Calculated properties

## CdS in P6<sub>3</sub>mc, #186
r²SCAN+rVV10 results
electron DOS mass: 0.16 m0
valence-band DOS effective mass: 2.10 m0
minimum CB to CB+1 separation ΔE<sub>min</sub> around the CBM: 0.44 eV
electron effective mass in the lightest direction: 0.16 m0
maximum directional electron effective mass: 0.16 m0
magnitude of the exchange splitting of the conduction band edge: 0.00 eV
lab value: CdS (phase not stated): electron mass 0.2 m_e (isotropic)

## Rb<sub>8</sub>Na<sub>15</sub>AgSb<sub>8</sub>Se<sub>32</sub> in I-4, #82
r²SCAN, without spin-orbit coupling, at 300 K results
electron DOS mass: 0.80 m0
valence-band DOS effective mass: 2.98 m0

## CuAlTeS in I2<sub>1</sub>2<sub>1</sub>2<sub>1</sub>, #24
r²SCAN+rVV10 results
electron DOS mass: 0.26 m0
valence-band DOS effective mass: 1.09 m0
minimum CB to CB+1 separation ΔE<sub>min</sub> around the CBM: 1.45 eV
electron effective mass in the lightest direction: 0.26 m0
maximum directional electron effective mass: 0.28 m0
magnitude of the exchange splitting of the conduction band edge: 0.00 eV

## ZnBeSe<sub>2</sub> in I-42d, #122
r²SCAN+rVV10, without spin-orbit coupling, at 300 K results
electron DOS mass: 0.42 m0
valence-band DOS effective mass: 1.34 m0

## ZnTiNb<sub>2</sub>O<sub>8</sub> in C2/c, #15
r²SCAN+rVV10 results
electron DOS mass: 5.26 m0
valence-band DOS effective mass: 5.09 m0
minimum CB to CB+1 separation ΔE<sub>min</sub> around the CBM: 0.00 eV
electron effective mass in the lightest direction: 2.20 m0
maximum directional electron effective mass: 6.60 m0
magnitude of the exchange splitting of the conduction band edge: 0.00 eV

## Zn<sub>2</sub>BeO<sub>3</sub> in Imm2, #44
r²SCAN+rVV10 results
electron DOS mass: 0.31 m0
valence-band DOS effective mass: 2.33 m0
electron effective mass in the lightest direction: 0.31 m0
maximum directional electron effective mass: 0.32 m0
magnitude of the exchange splitting of the conduction band edge: 0.00 eV
minimum energy spacing between the highest and second-highest valence bands near the band edge: 0.12 eV

## Bi<sub>2</sub>Ge<sub>2</sub>Se<sub>5</sub> in P-3m1, #164
DFT-r2SCAN results
electron DOS mass: 0.19 m0
valence-band DOS effective mass: 0.16 m0
averaged hole mass from the r2SCAN meta-GGA: 0.16 m0
minimum CB to CB+1 separation ΔE<sub>min</sub> around the CBM: 0.55 eV
electron effective mass in the lightest direction: 0.15 m0
maximum directional electron effective mass: 0.45 m0

## CdGa<sub>2</sub>Se<sub>2</sub> in R-3m, #166
DFT-r2SCAN results
electron DOS mass: 0.34 m0
valence-band DOS effective mass: 2.14 m0
averaged hole mass from the r2SCAN meta-GGA: 0.61 m0
minimum CB to CB+1 separation ΔE<sub>min</sub> around the CBM: 0.19 eV
electron effective mass in the lightest direction: 0.19 m0
maximum directional electron effective mass: 0.21 m0

## TlSmS2 in R-3m
DFT-r2SCAN results
electron DOS mass: 3.45 m0
valence-band DOS effective mass: 0.40 m0
minimum CB to CB+1 separation ΔE<sub>min</sub> around the CBM: 0.10 eV
electron effective mass in the lightest direction: 0.63 m0
maximum directional electron effective mass: 7.23 m0
magnitude of the exchange splitting of the conduction band edge: 0.00 eV

## CsLaZnS3 in Cmcm
r²SCAN+rVV10, without spin-orbit coupling, at 300 K results
electron DOS mass: 1.56 m0
valence-band DOS effective mass: 5.42 m0

## K<sub>3</sub>Sc(PO<sub>4</sub>)<sub>2</sub> in P-3m1, #164
r²SCAN+rVV10 results
electron DOS mass: 2.03 m0
valence-band DOS effective mass: 11.89 m0
minimum CB to CB+1 separation ΔE<sub>min</sub> around the CBM: 0.10 eV
electron effective mass in the lightest direction: 1.37 m0
maximum directional electron effective mass: 8.34 m0
magnitude of the exchange splitting of the conduction band edge: 0.00 eV

## SrZnO<sub>2</sub> in Pnma, #62
r²SCAN+rVV10 results
electron DOS mass: 0.34 m0
valence-band DOS effective mass: 6.99 m0
minimum CB to CB+1 separation ΔE<sub>min</sub> around the CBM: 1.26 eV
electron effective mass in the lightest direction: 0.31 m0
maximum directional electron effective mass: 0.39 m0
magnitude of the exchange splitting of the conduction band edge: 0.00 eV